Calculated properties

- ZrMnAu4 (P4/mmm): r2SCAN+SOC Zr orbital moment for magnetization along the c axis 0.035 μB, Mn orbital moment for magnetization along the c axis 0.006 μB, Zr orbital magnetic moment (spin quantization axis along a) -0.014 μB, Mn orbital magnetic moment (spin quantization axis along a) 0.008 μB
- FeRhSn4 (I422): r2SCAN+SOC orbital magnetic moment of iron with spins along [1 −1 0] 0.065 μB, orbital magnetic moment of rhodium with spins along [1 −1 0] 0.008 μB
- FePt2Ag (R-3m): r2SCAN+SOC MCA constant -0.98 MJ/m³, magnetic anisotropy ΔE -0.37 meV per magnetic atom
- TlMnScS3 (Cmcm): r2SCAN+SOC Mn orbital moment for magnetization along [−0.13 1 0] 0.009 μB, Mn orbital moment for magnetization along the c axis 0.005 μB
- NiRh6Pt (P4/mmm): DFT-r2SCAN main component V_zz of the EFG tensor at Pt -1.09 ×10²¹ V/m², electric field gradient asymmetry η at the platinum nucleus 0.00
- MgZn2O3 (Cc): DFT-r2SCAN √⟨u²⟩ per Cartesian component for Mg at 0 K 0.050 Å, √⟨u²⟩ per Cartesian component for Zn at 0 K 0.043 Å, √⟨u²⟩ per Cartesian component for O at 0 K 0.054 Å
- HfFeAl (Imma): r2SCAN+SOC MCA constant 0.47 MJ/m³, magnetic anisotropy ΔE 0.14 meV per magnetic atom, μ₀H_a 3.3 T, hardness parameter κ 2.18, upper limit of the energy product 25 kJ/m³
- ScO1.29N0.14/MoS2 monolayer: DFT-r2SCAN (remark: a learned potential made the glass; this method failed its lab check) volumetric mass density of the gate dielectric 3.642 g cm⁻³, high-frequency dielectric constant of the insulator 4.440